Calculated properties

Q: What does HSE06 with spin-orbit coupling give for defect chalcopyrite mercury gallium telluride (space group I-4)?
A: The ΔE_g (smallest vertical gap minus band gap, HSE06 with SOC) is 0.00 eV and the spin–orbit lowering of the HSE06 gap E_g is 0.32 eV.

Q: What does HSE06 with spin-orbit coupling give for Mo3HgSe6 (space group P-6m2)?
A: The ΔE_g (smallest vertical gap minus band gap, HSE06 with SOC) is 0.08 eV and the spin–orbit lowering of the HSE06 gap E_g is 0.00 eV.

Task: estimate the HSE06 with spin-orbit coupling result for PtK2As2 (space group Cmcm).
Answer: ΔE_g (smallest vertical gap minus band gap, HSE06 with SOC) 0.01 eV and spin–orbit lowering of the HSE06 gap E_g 0.01 eV

Q: What does HSE06 with spin-orbit coupling give for ZrLu2O2I4 (space group P3m1)?
A: The ΔE_g (smallest vertical gap minus band gap, HSE06 with SOC) is 0.02 eV and the spin–orbit lowering of the HSE06 gap E_g is 0.07 eV.

Task: estimate the HSE06 with spin-orbit coupling result for InOCl (indium oxychloride) (space group Pmmn).
Answer: ΔE_g (smallest vertical gap minus band gap, HSE06 with SOC) 0.27 eV and spin–orbit lowering of the HSE06 gap E_g 0.00 eV

Task: estimate the HSE06 with spin-orbit coupling result for ThAg2As2 (space group P-3m1).
Answer: ΔE_g (smallest vertical gap minus band gap, HSE06 with SOC) 0.48 eV and spin–orbit lowering of the HSE06 gap E_g 0.12 eV

Q: What does HSE06 with spin-orbit coupling give for rhombohedral GeSe (space group R3m)?
A: The ΔE_g (smallest vertical gap minus band gap, HSE06 with SOC) is 0.02 eV and the spin–orbit lowering of the HSE06 gap E_g is 0.02 eV.

Q: What does HSE06 with spin-orbit coupling give for CdGe5Te6 (space group P3m1)?
A: The ΔE_g (smallest vertical gap minus band gap, HSE06 with SOC) is 0.07 eV and the spin–orbit lowering of the HSE06 gap E_g is 0.20 eV.